Computed values

We ran r²SCAN on an In atom (bonded to 6 O; 3.51 Å from the defect) at an O vacancy (charge +2; the missing O was bonded to 2 Ga and 1 Zn; nearest metals Ga at 2.3 Å, Zn at 2.6 Å, Ga at 3.0 Å, Ga at 3.4 Å and Zn at 3.4 Å) in amorphous InGaZnO4 (remark: not checked against measurements; a learned potential made the glass; without the cell's charged background, about 0.2 eV higher per unit of positive charge; with the core hole its sign may differ) and found that its initial-state chemical shift of the In 1s binding energy from its mean in the defect-free film is 0.07 eV and its initial-state In 1s core-level shift (CLS) from the same atom's binding energy in the pristine structure is -0.02 eV.